{"compound": "monoclinic (P21/c) ZrO2", "system": "clamped to the polar phase's (101) plane at -1% biaxial strain, in its own lowest orientation", "method": "r2SCAN+rVV10", "remark": "not checked against measurements; the monoclinic phase is strongly distorted", "mean static dielectric constant at fixed strain": 36.6, "static permittivity normal to the film (at fixed strain, with its long axis at about 45° to the film's normal, its twofold axis in the film's plane and the normal within its acute angle)": 32.0, "mean high-frequency relative permittivity": 4.87, "smallest principal static relative permittivity, strain-clamped": 17.3, "median principal value of the static relative permittivity tensor, constant strain": 28.0, "maximum principal static dielectric constant, strain-clamped": 64.6}
{"compound": "P42/nmc tetragonal Hf0.5Zr0.5O2 containing 6.25% silicon on the metal sites", "system": "ε_xx = ε_yy = +3% referred to the polar phase's (111) plane, this phase's own lowest-energy orientation, one SQS realization, Hf15Zr15Si2O64", "method": "r2SCAN+rVV10", "remark": "this method missed its lab check; the tetragonal cell is distorted, and is tetragonal only on average", "mean static dielectric constant at fixed strain": 28.1, "strain-clamped static relative permittivity normal to the film, c axis at about 55° to the normal": 22.4, "smallest principal static relative permittivity, strain-clamped": 20.3, "median principal value of the static relative permittivity tensor, constant strain": 25.9, "maximum principal static dielectric constant, strain-clamped": 38.1}
{"compound": "aluminum-doped tetragonal Hf0.5Zr0.5O2 (space group P42/nmc) with Al on 6.25% of its cation sites and compensating vacancies on 1.56% of its O sites", "system": "ε_xx = ε_yy = -2% referred to the polar phase's (001) plane, this phase's own lowest-energy orientation, one SQS realization, Hf15Zr15Al2O63", "method": "r2SCAN", "remark": "the same calculation in r2SCAN+rVV10 missed its lab check; functionals disagree widely", "mean static dielectric constant at fixed strain": 61.5, "zero-frequency out-of-plane permittivity, strain-clamped, with in-plane fourfold axis": 101.6, "smallest principal static relative permittivity, strain-clamped": 18.4, "median principal value of the static relative permittivity tensor, constant strain": 51.5, "maximum principal static dielectric constant, strain-clamped": 114.5}
{"compound": "tetragonal (P42/nmc) HfO2 with Ce on 12.5% of the cation sites", "system": "clamped to the polar phase's (111) plane at 0% biaxial strain, in its own lowest orientation, one quasi-random Hf28Ce4O64 cell", "method": "PBEsol", "remark": "the same calculation in r2SCAN+rVV10 missed its lab check; the tetragonal cell is distorted, and is tetragonal only on average", "mean static dielectric constant at fixed strain": 28.4, "strain-clamped static relative permittivity normal to the film, c axis at about 55° to the normal": 28.5, "smallest principal static relative permittivity, strain-clamped": 25.3, "median principal value of the static relative permittivity tensor, constant strain": 28.2, "maximum principal static dielectric constant, strain-clamped": 31.6}
{"compound": "monoclinic P21/c ZrO2 with 3.12% cation-site Mg doping and 1.56% of O sites vacant for charge compensation", "system": "ε_xx = ε_yy = +2% referred to the polar phase's (111) plane, this phase's own lowest-energy orientation, one SQS realization, Zr31MgO63", "method": "r2SCAN", "remark": "not checked against measurements", "mean static dielectric constant at fixed strain": 21.1, "clamped out-of-plane static dielectric constant, long axis tilted ~55° and 2-fold axis ~55° from the film normal, the normal lying within the obtuse angle": 21.5, "mean high-frequency relative permittivity": 4.92, "smallest principal static relative permittivity, strain-clamped": 18.0, "median principal value of the static relative permittivity tensor, constant strain": 22.2, "maximum principal static dielectric constant, strain-clamped": 23.2}
{"compound": "polar orthorhombic (Pca21) ZrO2 with Bi on 18.8% of the cation sites and compensating vacancies on 4.69% of the O sites", "system": "σ = 0, single SQS configuration, Zr26Bi6O61", "method": "HSE06", "remark": "a more distorted form of the stress-free polar phase is lower", "mean static dielectric constant at fixed strain": 30.5, "static dielectric tensor component ε_11 at fixed strain, with 1 along the long axis a": 25.2, "static dielectric constant along b at fixed strain": 31.8, "polar-axis (c) static dielectric constant, strain-clamped": 34.5}
{"compound": "Hf0.5Zr0.5O2:(Ca,Nb) in the polar Pca2₁ phase, on 6.25% and 12.5% of cation sites respectively", "system": "σ = 0, single SQS configuration, Hf13Zr13Nb4Ca2O64", "method": "PBEsol", "mean static dielectric constant at fixed strain": 26.8, "static dielectric tensor component ε_11 at fixed strain, with 1 along the long axis a": 23.4, "static dielectric constant along b at fixed strain": 29.8, "polar-axis (c) static dielectric constant, strain-clamped": 27.3}
{"compound": "monoclinic P21/c Hf0.5Zr0.5O2 with 12.5% cation-site Al doping and 3.12% of O sites vacant for charge compensation", "system": "ε_xx = ε_yy = 0% referred to the polar phase's (001) plane, this phase's own lowest-energy orientation, one SQS realization, Hf14Zr14Al4O62", "method": "r2SCAN+rVV10", "remark": "not checked against measurements", "mean static dielectric constant at fixed strain": 17.9, "static ε_zz at fixed strain, z along the film normal, the long axis along z and the twofold axis normal to z": 15.5, "mean high-frequency relative permittivity": 4.55, "smallest principal static relative permittivity, strain-clamped": 15.5, "median principal value of the static relative permittivity tensor, constant strain": 18.9, "maximum principal static dielectric constant, strain-clamped": 19.5}
{"compound": "monoclinic HfO2 (P21/c) alloyed with Ti at 12.5% of the metal sites", "system": "ε_xx = ε_yy = -2% referred to the polar phase's (001) plane, this phase's own lowest-energy orientation, one SQS realization, Hf28Ti4O64", "method": "r2SCAN", "remark": "not checked against measurements", "mean static dielectric constant at fixed strain": 19.2, "static ε_zz at fixed strain, z along the film normal, the long axis along z and the twofold axis normal to z": 15.9, "mean high-frequency relative permittivity": 4.84, "smallest principal static relative permittivity, strain-clamped": 15.2, "median principal value of the static relative permittivity tensor, constant strain": 20.9, "maximum principal static dielectric constant, strain-clamped": 21.5}
{"compound": "anatase-phase TiO2 with 2 Ti replaced by Al and 2 O replaced by Cl in a cell of 8 formula units", "system": "most stable ordering identified (P-1), optimized at zero stress, undistorted anatase axes labeled so that a ≤ b, single-domain state at 0 K and fixed strain", "method": "LDA", "remark": "the same calculation in r2SCAN+rVV10 missed its lab check", "mean static dielectric constant ε_0": 20.4, "static dielectric tensor component ε_aa": 21.0, "static ε_r along b": 26.5, "c-axis static κ": 13.8}
{"compound": "perovskite-structured PbTiO3", "system": "(001) film at +2% biaxial strain, space group Amm2, pseudocubic axes a ≤ b, single domain at 0 K and fixed strain", "method": "r2SCAN+rVV10 with PBEsol's Born charges and ε∞", "remark": "this method missed its lab check; the cell is polar, so this may be a frozen ferroelectric's response", "mean static dielectric constant ε_0": 170, "static dielectric constant ε_s normal to the film plane": 123, "static dielectric tensor component ε_aa": 193, "static ε_r along b": 194, "c-axis static κ": 123}
{"compound": "oxygen-deficient ferroelectric o-phase Hf0.5Zr0.5O2 (Pca2_1), uncompensated, O-site vacancy fraction 6.25%", "system": "σ = 0, single SQS configuration, Hf16Zr16O60", "method": "LDA", "remark": "not checked against measurements", "mean static dielectric constant at fixed strain": 22.9, "mean high-frequency relative permittivity": 6.41, "static dielectric tensor component ε_11 at fixed strain, with 1 along the long axis a": 20.9, "static dielectric constant along b at fixed strain": 24.9, "polar-axis (c) static dielectric constant, strain-clamped": 22.8}